Simulation summary

crystal; space group; system; theory; remark; result; measured
TeMoO6; I4/m; -; GGA-PBEsol; -; "calculated density 5.074 g/cm^3; mean distance to the closest neighbouring atom 1.889 Å; unit cell dimension a 5.254 Å; lattice parameter c 7.576 Å; average Te-site bond length (5 nearest neighbors) 1.907 Å"; -
cubic BaFeO3; Pm-3m; spins alternating (111) planes; GGA-PBE; -; "calculated density 6.372 g/cm^3; mean distance to the closest neighbouring atom 2.153 Å"; BaFeO3 (perovskite type): density = 6.303 g/cm³ (X-ray cell volume)
Rh2MnCuF12; P-1; -; GGA-PBE; not the ground state; "calculated density 4.558 g/cm^3; mean distance to the closest neighbouring atom 1.916 Å; unit cell dimension a 5.064 Å; b 5.378 Å; lattice parameter c 8.771 Å; average Mn-site bond length (6 nearest neighbors) 1.883 Å"; -
vacancy-ordered double perovskite Cs2TeCl6; Fm-3m; -1.6% uniaxial strain along [110]; GGA-PBE; -; "calculated density 3.251 g/cm^3; mean distance to the closest neighbouring atom 2.828 Å; shortest Te–neighbor distance in the first coordination shell 2.564 Å; longest Te bond length in the first coordination shell 2.568 Å; average strain perpendicular to the loading direction 0.425 %"; unstrained Cs2TeCl6 (K2PtCl6 type, Fm-3m): density = 3.501 g/cm³ (298 K, pycnometry in toluene)
Pb3Cd3Se2Te4; P3m1; -; GGA-PBE; -; "calculated density 5.697 g/cm^3; mean distance to the closest neighbouring atom 2.877 Å; unit cell dimension a 4.628 Å; lattice parameter c 25.57 Å; average Pb-site bond length (4 nearest neighbors) 3.113 Å"; -
Ni3Pt; Cmmm; -; GGA-PBEsol; -; "calculated density 13.12 g/cm^3; mean distance to the closest neighbouring atom 2.541 Å; unit cell dimension a 5.090 Å; b 7.089 Å; lattice parameter c 2.603 Å; average Pt-site bond length (12 nearest neighbors) 2.552 Å"; -
AlIn2P2As; P3m1; -; GGA-PBE; -; "calculated density 4.284 g/cm^3; mean distance to the closest neighbouring atom 2.499 Å; unit cell dimension a 4.153 Å; lattice parameter c 10.21 Å; average As-site bond length (4 nearest neighbors) 2.619 Å"; -
GaInB2N4; P-42m; -; GGA-PBE; -; "calculated density 5.787 g/cm^3; mean distance to the closest neighbouring atom 1.758 Å; unit cell dimension a 4.100 Å; lattice parameter c 4.475 Å; average B-site bond length (4 nearest neighbors) 1.670 Å"; -